DFT results

Task: estimate the N12 result for NbP<sub>2</sub> (C2/m, no. 12) (+3% biaxial strain in the (001) plane, other dimensions held).
Answer: E(ε) − E(0) 33.16 meV atom⁻¹ and mean in-plane normal stress in the tension-positive convention 11.44 GPa

Q: What does PET-OMat-S+D3(BJ) (machine-learned potential) give for HfZrSe<sub>10</sub> (Amm2, no. 38) (-3.6% biaxial strain in the (001) plane, other dimensions held)?
A: The E(ε) − E(0) is 24.17 meV atom⁻¹ and the mean in-plane normal stress in the tension-positive convention is -4.611 GPa.

Q: What does PET-OMat-S (machine-learned potential) give for TiTaNiCu<sub>2</sub> (P4/nmm, no. 129) (-2.4% biaxial strain in the (110) plane)?
A: The E(ε) − E(0) is 16.80 meV atom⁻¹ and the mean in-plane normal stress in the tension-positive convention is -8.398 GPa.

Task: estimate the r²SCAN result for Ba<sub>5</sub>SnS<sub>6</sub> (C2/m, no. 12) (-3% biaxial strain in the (100) plane) (remark: doubtful: two programs disagree under PBEsol).
Answer: E(ε) − E(0) 13.49 meV atom⁻¹

Task: estimate the optPBE-vdW result for TlSe-type InGaSe<sub>2</sub> (+2.4% biaxial strain in the (001) plane).
Answer: E(ε) − E(0) 4.544 meV atom⁻¹ and mean in-plane normal stress in the tension-positive convention 1.142 GPa

Task: estimate the PET-OMat-S (machine-learned potential) result for Na<sub>2</sub>SeS (P6<sub>3</sub>mc, no. 186) (-1.6% biaxial strain in the (10-10) plane).
Answer: E(ε) − E(0) 1.851 meV atom⁻¹ and mean in-plane normal stress in the tension-positive convention -0.741 GPa

Q: What does EAM (force field) give for Fe<sub>2</sub>Ni<sub>3</sub>Cu (P4/mmm, no. 123) (+1.5% biaxial strain in the (110) plane)?
A: The E(ε) − E(0) is 1.626 meV atom⁻¹ and the mean in-plane normal stress in the tension-positive convention is 1.379 GPa.

Task: estimate the r²SCAN result for Ge<sub>2</sub>Sb<sub>2</sub>Se<sub>5</sub> (Cm, no. 8) (+1.5% uniaxial strain along [100]) (remark: doubtful: the cells may differ in a second way, such as a distortion that only some of them made, so their differences needn't come from the stated change).
Answer: E(ε) − E(0) -0.026 meV atom⁻¹ and tension-positive uniaxial stress -0.469 GPa

Q: What does r²SCAN give for Cs<sub>2</sub>SiH<sub>6</sub> (Fm-3m, no. 225) (-2% uniaxial strain along [001])?
A: The E(ε) − E(0) is 0.534 meV atom⁻¹ and the tension-positive uniaxial stress is -0.429 GPa.

Q: What does PET-MAD-S 1.6 (machine-learned potential) give for Sn (Cmcm, no. 63) (+1.5% biaxial strain in the (001) plane)?
A: The E(ε) − E(0) is 3.493 meV atom⁻¹ and the mean in-plane normal stress in the tension-positive convention is 0.987 GPa.

Task: estimate the GGA-PBEsol result for Ga<sub>4</sub>P<sub>2</sub>AsSb (P3m1, no. 156) (+1.5% biaxial strain in the (0001) plane).
Answer: E(ε) − E(0) 4.713 meV atom⁻¹ and mean in-plane normal stress in the tension-positive convention 2.290 GPa

Q: What does SevenNet-l3i5 (machine-learned potential) give for ZrGeO4 (I41/a) (+4.5% shear strain between [100] and [001])?
A: The E(ε) − E(0) is 4.428 meV atom⁻¹ and the shear stress τ is 2.892 GPa.

Task: estimate the EAM (force field) result for Ni<sub>2</sub>AgCu<sub>5</sub> (C2/m, no. 12) (-2% biaxial strain in the (010) plane).
Answer: E(ε) − E(0) 5.032 meV atom⁻¹ and mean in-plane normal stress in the tension-positive convention -3.108 GPa

Task: estimate the GGA-PBEsol result for Ba<sub>2</sub>LaTaO<sub>6</sub> (P2<sub>1</sub>/c, no. 14) (+1.2% biaxial strain in the (010) plane).
Answer: E(ε) − E(0) 2.890 meV atom⁻¹ and mean in-plane normal stress in the tension-positive convention 2.560 GPa

Q: What does PET-OMAD-S (machine-learned potential) give for CV<sub>2</sub> (P-3m1, no. 164) (+2% biaxial strain in the (11-20) plane)?
A: The E(ε) − E(0) is 12.13 meV atom⁻¹ and the mean in-plane normal stress in the tension-positive convention is 8.929 GPa.

Q: What does CHGNet 0.3.0+D3(BJ) (machine-learned potential) give for MgMoN2 (P63/mmc) (+3% biaxial strain in the (0001) plane, other dimensions held)?
A: The E(ε) − E(0) is 28.61 meV atom⁻¹ and the mean in-plane normal stress in the tension-positive convention is 14.44 GPa.

Q: What does MACE-MPA-0 (machine-learned potential) give for MgSiO3 (P21/c) (+1% biaxial strain in the (100) plane)?
A: The E(ε) − E(0) is 0.873 meV atom⁻¹ and the mean in-plane normal stress in the tension-positive convention is 1.215 GPa.

Q: What does PET-OMat-S (machine-learned potential) give for CsBiSSe (R3m, no. 160) (-1.6% biaxial strain in the (0001) plane)?
A: The E(ε) − E(0) is 3.088 meV atom⁻¹ and the mean in-plane normal stress in the tension-positive convention is -0.965 GPa.

Q: What does PET-OMAD-S (machine-learned potential) give for chalcopyrite CuBS<sub>2</sub> (+1.6% biaxial strain in the (100) plane)?
A: The E(ε) − E(0) is 3.778 meV atom⁻¹ and the mean in-plane normal stress in the tension-positive convention is 2.745 GPa.

Task: estimate the GGA-PBEsol result for Ga<sub>2</sub>SeTe<sub>2</sub> (Imm2, no. 44) (+2.25% uniaxial strain along [100], other dimensions held).
Answer: E(ε) − E(0) 2.858 meV atom⁻¹ and tension-positive uniaxial stress 1.490 GPa

Q: What does optPBE-vdW give for Sn4SiCGe4 (P1) (-0.5% biaxial strain in the (001) plane)?
A: The E(ε) − E(0) is 0.509 meV atom⁻¹ and the mean in-plane normal stress in the tension-positive convention is -0.587 GPa.

Task: estimate the GGA-PBEsol result for open-framework Si (Si24) (Cmcm) (+1.12% shear strain between [010] and [100]).
Answer: E(ε) − E(0) 0.393 meV atom⁻¹ and shear stress τ 0.522 GPa

Task: estimate the PET-OMat-S (machine-learned potential) result for Co<sub>4</sub>Ni (Immm, no. 71) (-2% biaxial strain in the (100) plane).
Answer: E(ε) − E(0) 10.02 meV atom⁻¹ and mean in-plane normal stress in the tension-positive convention -7.331 GPa

Task: estimate the PET-OMAD-S (machine-learned potential) result for ZnCd<sub>4</sub>S<sub>4</sub>Se (P1, no. 1) (-1.5% uniaxial strain along [010], other dimensions held).
Answer: E(ε) − E(0) 1.592 meV atom⁻¹ and tension-positive uniaxial stress -1.398 GPa

Task: estimate the PET-MAD-S 1.6 (machine-learned potential) result for PtCu3 (Pm-3m) (+2% biaxial strain in the (110) plane).
Answer: E(ε) − E(0) 9.434 meV atom⁻¹ and mean in-plane normal stress in the tension-positive convention 5.948 GPa

Q: What does mBEEF give for RbKCdO<sub>2</sub> (I4mm, no. 107) (+3% biaxial strain in the (001) plane)?
A: The E(ε) − E(0) is 4.639 meV atom⁻¹ and the mean in-plane normal stress in the tension-positive convention is 1.098 GPa.

Task: estimate the MEAM (force field) result for L12 TiPt3 (Pm-3m) (+1% uniaxial strain along [001]).
Answer: E(ε) − E(0) 0.778 meV atom⁻¹ and tension-positive uniaxial stress 1.647 GPa

Q: What does DFT-LDA give for beta-InSe (P6<sub>3</sub>/mmc, no. 194) (+2% uniaxial strain along [0001], other dimensions held)?
A: The E(ε) − E(0) is 1.573 meV atom⁻¹ and the tension-positive uniaxial stress is 0.810 GPa.

Q: What does PET-OMat-S (machine-learned potential) give for paramontroseite VO2 (Pnma) (+1% uniaxial strain along [001]) (remark: doubtful: it relaxed to a cell whose proportions differ from the given one's by over 8%)?
A: The E(ε) − E(0) is 0.292 meV atom⁻¹ and the tension-positive uniaxial stress is 0.787 GPa.

Task: estimate the PET-MAD-S 1.6 (machine-learned potential) result for AuAgCl<sub>6</sub> (P312, no. 149) (+2.25% biaxial strain in the (0001) plane, other dimensions held).
Answer: E(ε) − E(0) 4.857 meV atom⁻¹ and mean in-plane normal stress in the tension-positive convention 1.359 GPa

Q: What does HSE give for RbFeGaF<sub>6</sub> (P312, no. 149) (+2.4% shear strain between [0001] and [1-100]) (remark: doubtful: the cells may differ in a second way, such as a distortion that only some of them made, so their differences needn't come from the stated change)?
A: The E(ε) − E(0) is 0.294 meV atom⁻¹.

Q: What does PET-OMat-S (machine-learned potential) give for Zr<sub>8</sub>OsRu (P-1, no. 2) (+1.6% uniaxial strain along [001], other dimensions held)?
A: The E(ε) − E(0) is 3.036 meV atom⁻¹ and the tension-positive uniaxial stress is 2.834 GPa.